Computed values

With DFT (PBE), we obtain for L10 PdMn [P4/mmm] a formation enthalpy of -0.28 eV per atom.

When CoNaF3 (Pnma) is measured, the Néel temperature is 74 K (approximate, neutron diffraction). With r²SCAN+U fit to orders, Monte Carlo, we obtain for orthorhombic perovskite CoNaF₃ a Néel temperature from energy mapping of 82 K.

With r²SCANh, we obtain for ZnBe2N2 [P-4m2] a V/N of 8.3 A^3/atom.

Measurements on Fe2GeS4 (Pnma) find a band gap of 1.36 eV (direct). Calculations on Fe2GeS4 [I-42m] with r²SCANh yield a calculated E_gap of 1.81 eV.